Q: What does revTPSS give for Y6Sb3AsSe2 [C2] (remark: doubtful: it includes the strain energy of another functional's geometry)?
A: The energy of mixing from Y3Sb2Se and Y3As2Se in the Immm structure is 9.145 meV/atom.